Formula & Space group & Case & Theory & Maximum displacement of a host atom from its unrelaxed position [Å] \\
\hline
TiSi3C4 & No. 38 & neutral Li interstitial, supercell of 64 atoms & r2SCAN meta-GGA & 0.104 \\